Simulation summary

gaseous Mo(MeCp)(CO)(NO), name: carbonyl(methylcyclopentadienyl)(nitrosyl)molybdenum
functional: G0W0@ωB97X-D3(BJ)//ωB97X-D3(BJ)
remark: not checked against measurements
ionisation energy of occupied level 19, counted from the highest, degenerate levels grouped: 21.8 eV
ionisation energy of occupied level 20, counted from the highest, degenerate levels grouped: 22.9 eV
ionisation energy of occupied level 21, counted from the highest, degenerate levels grouped: 24.2 eV
ionisation energy of occupied level 22, counted from the highest, degenerate levels grouped: 27.4 eV
ionisation energy of occupied level 23, counted from the highest, degenerate levels grouped: 33.5 eV
ionisation energy of occupied level 24, counted from the highest, degenerate levels grouped: 34.3 eV

gaseous MoCp2Cl, name: chlorobis(cyclopentadienyl)molybdenum
functional: G0W0@ωB97X-D3(BJ)//ωB97X-D3(BJ)
remark: not checked against measurements
ionisation energy of occupied level 19, counted from the highest, degenerate levels grouped: 22.7 eV
ionisation energy of occupied level 20, counted from the highest, degenerate levels grouped: 22.7 eV
ionisation energy of occupied level 21, counted from the highest, degenerate levels grouped: 22.9 eV
ionisation energy of occupied level 22, counted from the highest, degenerate levels grouped: 27.2 eV

gaseous Rh(MeCp)(cod), name: (1,5-cyclooctadiene)(methylcyclopentadienyl)rhodium
functional: G0W0@ωB97X-D3(BJ)//ωB97X-D3(BJ)
remark: not checked against measurements
ionisation energy of occupied level 19, counted from the highest, degenerate levels grouped: 16.2 eV
ionisation energy of occupied level 20, counted from the highest, degenerate levels grouped: 16.7 eV
ionisation energy of occupied level 21, counted from the highest, degenerate levels grouped: 17.5 eV
ionisation energy of occupied level 22, counted from the highest, degenerate levels grouped: 17.8 eV
ionisation energy of occupied level 23, counted from the highest, degenerate levels grouped: 19.1 eV
ionisation energy of occupied level 24, counted from the highest, degenerate levels grouped: 21.1 eV

gaseous Fe(C2Me2)(CO)4, name: (2-butyne)tetracarbonyliron
functional: G0W0@ωB97X-D3(BJ)//ωB97X-D3(BJ)
remark: not checked against measurements
ionisation energy of occupied level 19, counted from the highest, degenerate levels grouped: 19.0 eV
ionisation energy of occupied level 20, counted from the highest, degenerate levels grouped: 19.4 eV
ionisation energy of occupied level 21, counted from the highest, degenerate levels grouped: 22.0 eV
ionisation energy of occupied level 22, counted from the highest, degenerate levels grouped: 23.8 eV
ionisation energy of occupied level 23, counted from the highest, degenerate levels grouped: 25.0 eV
ionisation energy of occupied level 24, counted from the highest, degenerate levels grouped: 34.6 eV

gaseous IrF4, name: iridium tetrafluoride
functional: G0W0@ωB97X-D3(BJ)//ωB97X-D3(BJ)
remark: not checked against measurements
ionisation energy of occupied level 19, counted from the highest, degenerate levels grouped: 37.9 eV

gaseous Cu(acac)(SMe2), name: (acetylacetonato)(dimethyl sulfide)copper
functional: G0W0@ωB97X-D3(BJ)//ωB97X-D3(BJ)
remark: not checked against measurements
ionisation energy of occupied level 19, counted from the highest, degenerate levels grouped: 15.4 eV
ionisation energy of occupied level 20, counted from the highest, degenerate levels grouped: 15.6 eV
ionisation energy of occupied level 21, counted from the highest, degenerate levels grouped: 16.0 eV
ionisation energy of occupied level 22, counted from the highest, degenerate levels grouped: 16.8 eV
ionisation energy of occupied level 23, counted from the highest, degenerate levels grouped: 18.6 eV
ionisation energy of occupied level 24, counted from the highest, degenerate levels grouped: 20.4 eV

gaseous Rh(EtCp)(C2H4), name: (ethylcyclopentadienyl)(ethylene)rhodium
functional: G0W0@ωB97X-D3(BJ)//ωB97X-D3(BJ)
remark: not checked against measurements
ionisation energy of occupied level 19, counted from the highest, degenerate levels grouped: 22.5 eV
ionisation energy of occupied level 20, counted from the highest, degenerate levels grouped: 23.3 eV
ionisation energy of occupied level 21, counted from the highest, degenerate levels grouped: 24.7 eV
ionisation energy of occupied level 22, counted from the highest, degenerate levels grouped: 27.0 eV

gaseous FeCpMe(CO), name: carbonyl(cyclopentadienyl)(methyl)iron
functional: G0W0@ωB97X-D3(BJ)//ωB97X-D3(BJ)
remark: not checked against measurements
ionisation energy of occupied level 19, counted from the highest, degenerate levels grouped: 14.1 eV
ionisation energy of occupied level 20, counted from the highest, degenerate levels grouped: 15.5 eV
ionisation energy of occupied level 21, counted from the highest, degenerate levels grouped: 15.6 eV
ionisation energy of occupied level 22, counted from the highest, degenerate levels grouped: 15.9 eV
ionisation energy of occupied level 23, counted from the highest, degenerate levels grouped: 17.8 eV
ionisation energy of occupied level 24, counted from the highest, degenerate levels grouped: 18.2 eV

gaseous La(iPrCp)2, name: bis(isopropylcyclopentadienyl)lanthanum
functional: G0W0@ωB97X-D3(BJ)//ωB97X-D3(BJ)
remark: not checked against measurements
ionisation energy of occupied level 19, counted from the highest, degenerate levels grouped: 21.8 eV
ionisation energy of occupied level 20, counted from the highest, degenerate levels grouped: 23.3 eV
ionisation energy of occupied level 21, counted from the highest, degenerate levels grouped: 24.0 eV
ionisation energy of occupied level 22, counted from the highest, degenerate levels grouped: 24.3 eV
ionisation energy of occupied level 23, counted from the highest, degenerate levels grouped: 24.8 eV
ionisation energy of occupied level 24, counted from the highest, degenerate levels grouped: 24.9 eV

gaseous Cu(acac)(NH3), name: (acetylacetonato)(ammine)copper
functional: G0W0@ωB97X-D3(BJ)//ωB97X-D3(BJ)
remark: not checked against measurements
ionisation energy of occupied level 19, counted from the highest, degenerate levels grouped: 18.6 eV
ionisation energy of occupied level 20, counted from the highest, degenerate levels grouped: 21.8 eV
ionisation energy of occupied level 21, counted from the highest, degenerate levels grouped: 23.2 eV
ionisation energy of occupied level 22, counted from the highest, degenerate levels grouped: 23.8 eV
ionisation energy of occupied level 23, counted from the highest, degenerate levels grouped: 29.2 eV
ionisation energy of occupied level 24, counted from the highest, degenerate levels grouped: 30.5 eV

gaseous ZrCl3(NC4H8), name: trichloro(pyrrolidino)zirconium
functional: G0W0@ωB97X-D3(BJ)//ωB97X-D3(BJ)
remark: not checked against measurements
ionisation energy of occupied level 19, counted from the highest, degenerate levels grouped: 24.2 eV
ionisation energy of occupied level 20, counted from the highest, degenerate levels grouped: 28.4 eV
ionisation energy of occupied level 21, counted from the highest, degenerate levels grouped: 38.0 eV

gaseous CuCl(py), name: chloro(pyridine)copper
functional: G0W0@ωB97X-D3(BJ)//ωB97X-D3(BJ)
remark: not checked against measurements
ionisation energy of occupied level 19, counted from the highest, degenerate levels grouped: 25.5 eV
ionisation energy of occupied level 20, counted from the highest, degenerate levels grouped: 26.5 eV
ionisation energy of occupied level 21, counted from the highest, degenerate levels grouped: 30.6 eV